Calculated properties

orthorhombic NbTaP2 (Pmm2) by WC → theoretical energy gap 0.00 eV
tetragonal Ru3WTa4 (P4/mmm) by PBEsol → lowest optical phonon frequency at Γ (imaginary shown as negative) 61.98 cm⁻¹
rhombohedral TiZrHfN2 (R3m) by PET-OMAD-S (machine-learned potential) → lowest optical phonon frequency at Γ (imaginary shown as negative) 110.0 cm⁻¹
trigonal Ni2PtCu3 (P3m1) by PBEsol → elastic stiffness c13 126.3 GPa, elastic stiffness c33 334.9 GPa, elastic stiffness c44 62.72 GPa, largest single-site spin moment (m_max) 0.448 Bohr magnetons, Poisson's ratio (Hill) 0.323, polycrystalline P-wave velocity 5.190 km/s
tetragonal Ni2HfSi2 (I4/mmm) by vdW-DF2 → E_form -0.49 eV/atom
SrPt3Si2 (P6/mmm), on the lattice of SrPt3Ga2 by r²SCAN → DOS within ~0.2 eV of EF 0.552 states/eV per atom
tetragonal IrRhBaSi2 (I-4m2) by PET-OMat-S (machine-learned potential) → Voigt–Reuss–Hill shear modulus 47.59 GPa, aggregate Young's modulus Y (VRH) 115.8 GPa, elastic stiffness c11 178.9 GPa, elastic stiffness c12 68.48 GPa, elastic stiffness c13 40.11 GPa, elastic stiffness c33 61.15 GPa
TaSi2C3 (P63mc) by r²SCAN → ρab (phonon-limited, 300 K) 142.4 μΩ·cm, c-axis ρe-ph at room temperature 102.8 μΩ·cm, electron-phonon interaction constant lambda 0.852, conduction-electron mean free path at room temperature 1.794 nm
KClF6 (R-3), +0.75% uniaxial strain along [11-20] by MGGAC → theoretical energy gap 3.65 eV
monoclinic Pt4Se3S5 (Pm) by r2SCAN+D3(BJ) → E_form -0.48 eV/atom
Ca2Sn3O8 (C2/m) by r²SCAN → atomic volume 13.9 Å^3/atom
orthorhombic Mo3Ti (Immm) by LAK → atomic volume 16.4 Å^3/atom
triclinic Rb2I2BrCl (P-1), superlattice with 2/2 periodicity by r²SCAN → E_form -1.52 eV/atom
monoclinic GaAl3S4Te2 (Cm) by PBEsol → atomic volume 25.1 Å^3/atom
tetragonal Ga2MnBaGe (P4/mmm), biaxial ε∥ = -1.2%, (100) plane by N12 → theoretical energy gap 0.00 eV
monoclinic Mg5CaSe6 (C2/m), at 4 GPa by HSE06+BSE → index of refraction n at a wavelength of 589 nm accounting for electron-hole attraction 2.665
rhombohedral TlBa2AgI6 (R3) by r2SCAN+D4 → harmonic mean of the directional hole effective masses 0.920 m0
cubic CoRhReSi (F-43m) by HSE06 → elastic stiffness c44 90.89 GPa, largest single-site spin moment (m_max) 2.046 Bohr magnetons, Poisson's ratio (Hill) 0.372, polycrystalline P-wave velocity 5.250 km/s, transverse sound velocity vt of the polycrystalline aggregate 2.371 km/s, elastic-constant Debye temperature TD 334.9 K
LiYF4 (P4/mmm) by PBEsol (remark: doubtful: the cell is unstable against strain in DFT) → elastic stiffness c11 169.2 GPa, elastic stiffness c12 75.71 GPa, elastic stiffness c13 21.35 GPa, elastic stiffness c33 144.4 GPa, elastic stiffness c44 -52.40 GPa
rhombohedral CdK2Rb2Sb2 (R-3m) by PBEsol → lowest optical phonon frequency at Γ (imaginary shown as negative) 23.95 cm⁻¹
monoclinic SOI2 (P21/m) by r2SCAN+D3(BJ)-ATM → atomic volume 31.2 Å^3/atom
TlPSSe2 (Immm), on the lattice of CsPSSe2 by PET-OMAD-S (machine-learned potential) (remark: without LO-TO splitting) → highest phonon wavenumber at q = 0 (without LO–TO splitting) 498 cm⁻¹
CsCdP (P-6m2) by HSE06 → E_form -0.36 eV/atom
MgBe2ZnSe4 (P-42m) by r2SCAN+D3(BJ)-ATM → atomic volume 20.4 Å^3/atom